DFT results

When Cu2HgSnTe4 (I-42m) is calculated with PET-OMAD-S (machine-learned potential), the elastic stiffness constant C44 is 23.70 GPa, the Poisson's ratio (Hill) is 0.346, the longitudinal sound speed in the polycrystalline material is 3.248 km/s, the aggregate shear-wave velocity V_S is 1.577 km/s and the θ_D^el is 170.5 K.

When β-beryllium oxide is calculated with PET-OMAD-S (machine-learned potential), the elastic stiffness constant C44 is 120.8 GPa, the Poisson's ratio (Hill) is 0.257, the longitudinal sound speed in the polycrystalline material is 11.01 km/s, the aggregate shear-wave velocity V_S is 6.297 km/s and the θ_D^el is 1081 K. In experiments on BeO (P63mc), the longitudinal speed of sound is 12.16 km/s (298 K), the transverse speed of sound is 7059 m/s (ceramic, 99.5% pure, density 2.86 g/cm3, goniometric acoustic velocity) and the Debye temperature is 1173 K (approximate). In experiments on BeO (hexagonal, P63mc), the Poisson's ratio is 0.26 (ceramic, 99.5% pure).

When tetragonal Pt₂AuZn₃ (P4/mmm, tetragonal) is calculated with PET-OMAD-S (machine-learned potential), the elastic stiffness constant C44 is 61.08 GPa, the Poisson's ratio (Hill) is 0.358, the longitudinal sound speed in the polycrystalline material is 3.937 km/s, the aggregate shear-wave velocity V_S is 1.851 km/s and the θ_D^el is 255.0 K.

We ran DFT (PBEsol) on cubic RhSi₂ (Fm3̄m, cubic) and found that its elastic stiffness constant C44 is 30.83 GPa, its direction-averaged Drude plasma frequency is 6.512 eV, its direction-averaged ρλ is 10.31 10⁻¹⁶ Ω m², its Poisson's ratio (Hill) is 0.445, its longitudinal sound speed in the polycrystalline material is 5.807 km/s and its aggregate shear-wave velocity V_S is 1.828 km/s.